DFT results

formula & space group & case & theory & remark & result \\
\hline
clean (111) surface of Cu & - & reaction SiH3* → SiH2* + H* (further dissociation; following SiH4 → SiH3* + H*; the grafted Si is bonded to three Cu of the surface), A = 0.88 nm² per surface cell & r2SCAN+rVV10 & - & Bader charge of the reacting Cu atom at the transition state -0.05 e; Bader charge of the reacting Si atom at the transition state 1.48 e; Bader charge of the reacting H atom at the transition state -0.28 e \\
isolated slab with 6 metal-atom layers built from bulk ferroelectric Pca21 ZrO2 in the (001) orientation & - & polarization along c, 1×2 cell, OH⁻-capped positive face and H⁺-capped negative face with 2 of each per cell, 1 Al replacing Zr and 1 F replacing O per 53 Å² cell, dopants in the outermost cation layer of the OH⁻-capped face & LDA on r2SCAN+rVV10 geometries & not checked against measurements & solution energy (taking up corundum and HF and giving off monoclinic ZrO2 and H2O) -1.157 eV per Al \\
adsorbed C2H5 on Ir(111) with preadsorbed CH2CHCH2 at 2.9 per nm² & - & in-plane cell area 1.03 nm² & rev-vdW-DF2 & - & shortest bond from adsorbate C to surface Ir 2.13 Å; longest C-H bond length within the adsorbate 1.11 Å; C-C bond length within the adsorbate 1.52 Å \\
C & Fd-3m & Pt on C's site, charge 0, atom: C with 4 C at 1.53 to 1.59 Å, 2.7 Å from the defect & HSE06 ΔSCF on r2SCAN geometries & such values missed their lab check; the ground state's spin is unsure; one k-point can split like atoms by about 0.3 eV & core-level C 1s binding-energy shift (relative to the perfect crystal) 0.26 eV \\
cubic CoSi & P213, #198 & sulfur in an interstitial position (S_{i}), 1 bar S2 atmosphere, in the absence of compound formation & RPBE on rescaled r2SCAN geometries & not checked against measurements; the small cell strains the interstitial, raising its energy & log10 of the solubility in S atoms per host atom (100 °C) -85.4; log10 of the solubility in S atoms per host atom (400 °C) -49.6; log10 of the solubility in S atoms per host atom (800 °C) -32.9 \\
cubic ZnS & F-43m, #216 & Br_S at the (111) intrinsic stacking fault, net charge +1 e & r²SCAN & not checked against measurements & segregation energy (on the site nearest the fault plane, negative if bound, from the side of the polar fault on which the guest's energy is lower) -0.001 eV; segregation energy (on the lowest site near the fault, negative if bound, from the side of the polar fault on which the guest's energy is lower) -0.012 eV \\
beta-Ga2O3 & C2/m & Fe on Ga's site next to Sn on Ga's site, charge +1, spin 5/2, on the Ga site with 6 O at a mean 2.00 Å and the Ga site with 6 O at a mean 2.00 Å, about C1 symmetry, nucleus: O with 2 Ga at 1.89 to 2.13 Å, 1 Sn at 2.09 Å and 1 Fe at 2.10 Å, 2.1 Å from the atom with the most spin & r2SCAN on HSE06 geometries & in a test radical the isotropic part was over 25% off the all-electron value & isotropic ¹⁷O hyperfine coupling a -10.4 MHz; axial ¹⁷O hyperfine coupling b (A∥ = a + 2b) -2.78 MHz \\
rearranged form of bare β-Si3N4(0001) & - & one impact of a neutral 25 eV H atom, incident along the normal, aimed at a point 0.1 Å from the highest Si atom, on a line that passes 0.10 Å from Si 0.6 Å below the top and 1.66 Å from N at the top, slab at 0 K, at the moment of the greatest force on the projectile & r2SCAN+rVV10 on r2SCAN geometries & not checked against measurements; the pseudopotentials make the closest collision's repulsion too low; one trajectory, not a mean & potential energy (relative to the slab at rest and the projectile far away) 23.91 eV \\
amorphous gallium zinc oxide with an atomic Ga:Zn ratio of 1:5 & - & O atom (bonded to 4 Zn at 1.94 to 2.16 Å), defect-free, melt-quenched sample 6 & r²SCAN & such values missed their lab check; a learned potential made the glass & quadrupole coupling C_Q of ¹⁷O 3.61 MHz; field-gradient asymmetry η 0.08 \\
gallium dangling bond back-bonded to three nitrogen atoms near the interface of SiO2 on polar Al0.25Ga0.75N faces & - & 0.6 Å into the Al0.25Ga0.75N from interface 1, the metal face, (0001), of Al0.25Ga0.75N against SiO2, total charge 0, reaction: among the atoms of Ga-H + HCl, a step that breaks Ga-O, Ga-H and Cl-H and forms Al-Cl and H-H & HSE06 & one path at one site in one model; an end point may not be fully relaxed; may include a change elsewhere in the stack; the path dips below its end; not checked against measurements & reaction energy (final less initial state) -1.30 eV \\
aqueous [PbBr(H2O)4]⁺ & - & roughly square pyramidal, singlet & ωB97M-V/SMD//B3LYP-D4 with no outer waters & - & Wiberg bond order from Pb to Br 0.57; lowest Wiberg bond order from Pb to water 0.16; highest Wiberg bond order from Pb to water 0.24 \\
one H substituting for O in amorphous In-Ga-Sn oxide (In:Ga:Sn = 4:1:1) & - & charge state -1, H bonded to Sn (1.75 Å) and In (1.98 Å), closest O 2.48 Å away from H & r²SCAN & a learned potential made the glass; this method's wavenumbers just missed their lab check & highest harmonic wavenumber of H 1822 cm-1; Bader charge of H -0.46 e \\
4H-SiC & - & carbon-on-silicon antisite defect paired with fluorine substituting for carbon (C_{Si}–F_{C}), 4H polytype, charge +2, spin 1/2, on the hexagonal site of Si and the quasi-cubic site of C, about Cs symmetry, nucleus: Si with 4 C at 1.87 to 1.92 Å, 2.69 Å from the atom with the most spin, mean of 2 alike & PBEsol on HSE06 geometries & the isotropic part lacks core polarization & isotropic ²⁹Si hyperfine coupling a -64.7 MHz; axial ²⁹Si hyperfine coupling b (A∥ = a + 2b) -3.64 MHz \\
vacant O site in amorphous In–Ga oxide (In:Ga = 1:1) & - & site-averaged value & HISS + transition-state theory with r2SCAN prefactors & a learned potential made the glass; not checked against measurements & log10 of the lowest-barrier hop's rate per second (charge +2, the vacancy moves, at 100 °C) 2.4 \\
a-HfO2 with 6.7 surface OH sites per nm² & - & band of the bend of OH bonded to two Hf (mixed with the Hf-O stretch of OH bonded to two Hf; the 4th highest in wavenumber of 4 such; one mode per cell) at the reacting site after the step O-H* + HfCl4 → O-HfCl3* + HCl, in-plane cell area of 1.2 nm² & PBEsol & not checked against measurements; one small patch, and a learned potential made the glass; the product may have lower forms & infrared intensity (per cell, field normal to the surface) 25 km/mol \\
amorphous Ga-Zn oxide (Ga:Zn = 2:1) & - & Ga atom (bonded to 4 O; 3.09 Å from the defect) at interstitial H (charge +1; as a hydroxyl; nearest metals Ga at 2.3 Å, Zn at 2.5 Å, Zn at 2.5 Å, Ga at 2.9 Å and Ga at 3.1 Å) & r²SCAN & not checked against measurements; a learned potential made the glass; without the cell's charged background, about 0.2 eV higher per unit of positive charge; with the core hole its sign may differ & initial-state Ga 1s binding-energy shift (relative to its element's mean in the defect-free film) 0.40 eV; initial-state Ga 1s binding-energy shift (relative to the same atom without the defect) 0.06 eV \\